the reaction cyclo[C(C)CHCHC(CC)CHCH]* → CHCHC(CC)CHCHCC* on Ru(0001) | RPBE//rev-vdW-DF2 | activation barrier from the adsorbed reactant: 1.28 eV
reaction cyclo[CH2CH2CHCHCH]* → CpH* + H* on Si-terminated MnP-type RhSi(011) (axes b < a < c) | r2SCAN+rVV10//rev-vdW-DF2 (remark: the same calculation in rev-vdW-DF2 missed its lab check) | activation barrier from the adsorbed reactant: 0.96 eV
the reaction SiH2Br* → SiHBr* + H* on Si-terminated tetragonal MoSi2(112) | r2SCAN+rVV10//rev-vdW-DF2 (remark: the same calculation in rev-vdW-DF2 missed its lab check) | activation barrier from the adsorbed reactant: 0.64 eV
HN(CH3)2 ligand detachment from Ti(HN(CH3)2)(NH)* to give Ti(NH)* and HN(CH3)2* on the N/Ti termination of TiN(100) | RPBE//rev-vdW-DF2 | activation barrier from the adsorbed reactant: 1.02 eV
reaction SiClI* → SiI* + Cl* on Ru/Si-terminated CsCl-type RuSi(110) | RPBE//rev-vdW-DF2 | activation barrier from the adsorbed reactant: 0.60 eV
surface reaction CH3CH(CH2)O_ads → CH3CH(CH)O_ads + H_ads on C54-type TiSi2(131) terminated by both Si and Ti atoms (axis convention a < b < c) | r2SCAN+rVV10//rev-vdW-DF2 (remark: the same calculation in rev-vdW-DF2 missed its lab check) | activation barrier from the adsorbed reactant: 0.99 eV
the reaction Rh(acac)3* → Rh(CH3C(O)CC(CH3)O)(acac)2* + H* on Al/Rh-terminated RhAl(110), acac: acetylacetonate | rev-vdW-DF2 (remark: this method missed its lab check) | activation barrier from the adsorbed reactant: 0.85 eV | energy of the transition state relative to the gas-phase reactant: -0.23 eV
dissociation of adsorbed AlHCl2 into adsorbed AlHCl and Cl on Rh(111) | optB88-vdW//rev-vdW-DF2 (remark: the same calculation in rev-vdW-DF2 missed its lab check) | activation barrier from the adsorbed reactant: 0.20 eV | energy of the transition state relative to the gas-phase reactant: -2.59 eV